First-principles data

## NH2 adsorbed on the Rh(111) surface with 1.9 preadsorbed EtCp ligands per nm², simulation cell of 1.57 nm² in the surface plane
rev-vdW-DF2 results
remark: this method missed its lab check on clean surfaces; the clean surface's cell may differ in width
coverage-induced change in adsorption energy from the clean surface (positive if weaker): 0.25 eV

## CHCH2CHC* → CCH2CHC* + H* on Ir(211)
optB88-vdW//rev-vdW-DF2 results
remark: not checked against measurements
ΔE of reaction with adsorbates at infinite separation: -0.57 eV

## scission of CH2CNH* into CH2CN* and H* on the (100) face of the δ phase of Ni2Si terminated by Ni (axes b < a < c)
harmonic transition-state theory on optB88-vdW//rev-vdW-DF2 results
remark: the same calculation in rev-vdW-DF2 missed its lab check on barriers
lg(k_fwd/s⁻¹) at 200 °C: 3.7
lg(k_fwd/s⁻¹) at 300 °C: 5.5
lg(k_fwd/s⁻¹) at 400 °C: 6.9
base-10 logarithm of the per-site reverse rate constant in s⁻¹ at 300 °C and unit coverages: 3.8
log10 of the fraction of gas-phase collisions with the surface that lead to reaction at 300 °C: 0.0

## single Ga atom on freestanding 1T-SnS2 monolayer with one S vacancy in the top S layer
RPBE on r²SCAN+rVV10 geometries results
remark: not checked against measurements; from below, a trap on the path costs more to leave
activation energy for passing through the sheet from above, starting from the landing site: 1.35 eV
penetration barrier from below, relative to the landing site: 1.58 eV

## the reaction Ti(NH2)I4* → Ti(NH2)I3* + I* on N/Ti-terminated TiN(100)
r²SCAN+rVV10//rev-vdW-DF2 results
remark: the same calculation in rev-vdW-DF2 missed its lab check
activation barrier relative to the adsorbed reactant: 0.29 eV

## Σ9 (221)[1-10] symmetric tilt grain boundary in diamond-cubic Si
DFT-PBEsol results
remark: not checked against measurements
work of separation, W_sep: 3.16 J m-2

## clean InN(10-10), reaction SiH4(g) → SiH3* + H* (dissociative adsorption; SiH3 goes to the N atom and H to the In atom) at two bonded surface atoms (bare In and bare N), 1.61 nm² cell
rev-vdW-DF2//r²SCAN+rVV10 results
remark: not checked against measurements
adsorption energy before reaction (negative if bound): -0.37 eV
reaction energy from separated reactants to product: -2.33 eV

## β-Si3N4(0001) with 6.0 OH and 6.0 NH per nm², recoil ejection of NH from the surface, kick along the outward normal to the group NH as a whole, which has 2 N-Si bonds to the surface and whose N lies 1.35 Å below the highest atom, 1.50 nm² cell at 0 K, one trajectory after a recoil of 11.47 eV
r²SCAN molecular dynamics results
net spin moment inside the atomic spheres of the NH at 4.56 fs: 0.00 Bohr magnetons
net spin moment inside the atomic spheres of the NH at 9.79 fs: 0.00 Bohr magnetons
net spin moment inside the atomic spheres of the NH at 16.07 fs: 0.39 Bohr magnetons
net spin moment inside the atomic spheres of the NH at 22.98 fs: 0.41 Bohr magnetons
net spin moment inside the atomic spheres of the NH at 33.28 fs: 1.02 Bohr magnetons
net spin moment inside the atomic spheres of the NH at 45.3 fs: 1.17 Bohr magnetons

## F on O's site in amorphous In-Zn oxide (In:Zn = 5:1), at an O site originally bonded to In at 2.10 Å, In at 2.11 Å, In at 2.15 Å, Fermi level at the conduction band minimum, against ½F2 and ½O2
HSE06 (relaxed in HSE06) results
remark: a learned potential made the glass; not checked against measurements; one site in one model; may include the glass's own relaxation
formation energy of the defect in the +1 charge state: -1.56 eV

## amorphous HfO2 with 6.7 OH per nm², Al atom (in C4H10Al; bonded to 2 C, and to 2 O of the surface) of the adsorbed product of the step O-H* + AlEt3 → O-AlEt2* + C2H6, coverage 0.84 per nm²
r²SCAN on r²SCAN+rVV10 geometries results
remark: one small patch, and a learned potential made the glass; the product may have lower forms
Bader atomic charge q(Al) in the electronic ground state: 2.36 e
Bader atomic charge q(Al) in the core-hole final state, hole charge counted: 2.55 e
change in adsorbate Bader electron population from the ground state to the core-hole state (overestimates electron transfer): 0.24

## gaseous SiMe(OEt)2⁺, singlet, cation of: diethoxo(methyl)silicon
ωB97X-D3(BJ) results
Si partial atomic charge (Hirshfeld): 0.75 e
methyl ligand Hirshfeld charge q(Me): 0.13 e
Hirshfeld charge on each ethoxo ligand: 0.06 e

## hydroxylated α-Al2O3(0001) surface with 15.3 bridging OH groups per nm², band of the skeletal bend at CH bonded to two C (mixed with the skeletal bend at C bonded to three C; one mode per cell) at the reacting site after the step O-H* + Hf(MeCp)2Me(OMe) → O-Hf(MeCp)2(OMe)* + CH4, lateral cell size 1.4 nm²
rev-vdW-DF2 results
remark: such values missed their lab check in r2SCAN+rVV10; the product may have lower forms
harmonic frequency: 583 cm-1

## gaseous InMeF(dmp), name: (3-dimethylaminopropyl)fluoro(methyl)indium
ωB97X-D3(BJ) results
energy of zero-point vibrations: 5.635 eV

## amorphous WO3 surface bearing 4.1 OH groups per square nanometer, a model of the native oxide on W metal, reaction MoCl5 → MoCl4* + Cl* at a full inhibitor layer of (dimethylamino)trimethylsilane (bound by SiMe3(NMe2) + H* → SiC3H9* + C2H7N; 2.7 per nm²), A = 1.46 nm², P = 10 Pa
transition-state theory on HSE06-D3(BJ)//r²SCAN+rVV10 results
remark: not checked against measurements; a higher saddle may lie on the way; a surface atom is drawn up, over an unknown barrier; an unconfirmed saddle; one patch of a glass that a learned potential made; the product can fall back, so it assumes a further step that takes 1 s; with estimated vibrations
base-10 logarithm of the per-site net rate in s⁻¹ at 250 °C, assuming no competing reactions: -8.8
base-10 logarithm of the per-site net rate in s⁻¹ at 400 °C, assuming no competing reactions: -9.8
base-10 logarithm of the per-site net rate in s⁻¹ at 550 °C, assuming no competing reactions: -10.5

## an O vacancy with added H near the interface of HfO2 on Si(001), 0.3 Å into the amorphous HfO2 from interface 1, the upper (001) face of Si against HfO2
TASK results
remark: one site in one model; the passivant doesn't stay bonded at the defect; includes a wider rearrangement of the stack; its depth differs with its charge; the same calculation in HSE06 missed its lab check
+3/+1 trap level above the silicon valence band edge: 0.66 eV

## reaction CH3C(C)OH* + O* → CH3C(C)O* + OH* on the Ru(0001) surface
RPBE//rev-vdW-DF2 results
remark: no saddle was found on the path; the top lies below the separated reactants or products
proposed-path barrier height with the reactants adsorbed far apart as the zero of energy: 0.31 eV